Q: What does HSE06 with r²SCAN's spin-orbit shift give for TeO2/TiNBr bilayer?
A: The computed band gap E_g of the bottom layer is 1.60 eV and the computed band gap E_g of the top layer is 3.67 eV.

Q: What does HSE06 with r²SCAN's spin-orbit shift give for PtSeS on ZrS2?
A: The computed band gap E_g of the bottom layer is 1.98 eV and the computed band gap E_g of the top layer is 2.11 eV.

Task: estimate the HSE06 with r²SCAN's spin-orbit shift result for MoS2 on ZrS2.
Answer: computed band gap E_g of the bottom layer 1.98 eV and computed band gap E_g of the top layer 2.07 eV

Q: What does HSE06 with r²SCAN's spin-orbit shift give for ZrNBr/HfSeS bilayer?
A: The computed band gap E_g of the bottom layer is 1.41 eV and the computed band gap E_g of the top layer is 2.58 eV.